First-principles data

| crystal | system | method | remark | result |
|---|---|---|---|---|
| OH-terminated amorphous SiO<sub>2</sub> (4.1 OH nm⁻²) | reaction O-H* + Ru(EtCp)(dmpd) → O-Ru(EtCp)* + Hdmpd (Ru(EtCp)(dmpd) = (2,4-dimethylpentadienyl)(ethylcyclopentadienyl)ruthenium) at a full inhibitor layer of bis(dimethylamino)dimethylsilane (bound by SiMe2(NMe2)2 + H* → SiC4H12N* + C2H7N; 2.1 per nm²), in-plane cell area 1.45 nm² | r²SCAN+rVV10 | not checked against measurements; one patch of a glass that a learned potential made; the slab has a lower form | transition-state energy (relative to the separated reactants) 0.43 eV; activation barrier (from the adsorbed state) 1.24 eV; shift of the transition-state energy by the inhibitor (inhibited less uninhibited surface, each at its best site) 0.99 eV; reaction energy (from the separated reactants to the adsorbed products) 0.14 eV; reaction energy (from the separated reactants to the separated products) 1.71 eV |
| a-SiCN:H with 39 at.% H (modeled as Si<sub>36</sub>N<sub>22</sub>C<sub>28</sub>H<sub>54</sub>) | reaction Si-H + H2 → Si-H + H2 of one molecule with one Si-H bond, for cleavage of one typical Si–H bond of length 1.5 Å, Si center bound to 1 H, 1 N and 2 C, departing H bound to 1 Si | PBE0-D3(BJ) on r²SCAN+rVV10 geometries | barely checked against measurements; the glass is a bond-switching model; other bonds change too; probably about 0.2 eV too low, to judge by coupled cluster on molecules | transition-state energy (relative to the free gas and the empty glass) 2.52 eV; activation barrier (from the molecule's lowest state beside the bond) 2.63 eV |
| TiN(111), with a full layer of O in the places of the next N, and H on one O in three, carrying the product of O-H* + MoO2Cl2 → O-MoO2Cl* + HCl | reaction MoO2Cl* + H2 → MoHOCl(OH)*, in-plane cell area 0.93 nm² | optB88-vdW//r²SCAN+rVV10 | not checked against measurements; a structure isn't fully relaxed; the reference surface relaxed to a lower form; the surface rearranged as it relaxed | transition-state energy (relative to the separated reactants) 1.29 eV; reaction energy (from the separated reactants to the adsorbed products) 0.25 eV |
| m-ZrO<sub>2</sub>(-111) hydroxylated with 4.5 bridging OH nm⁻² | reaction MoO2Cl2 → MoO2Cl* + Cl*, in-plane cell area 1.33 nm² | rev-vdW-DF2//r²SCAN+rVV10 | r2SCAN+rVV10 missed its lab check on barriers; other bonds change too | transition-state energy (relative to the separated reactants) -1.70 eV |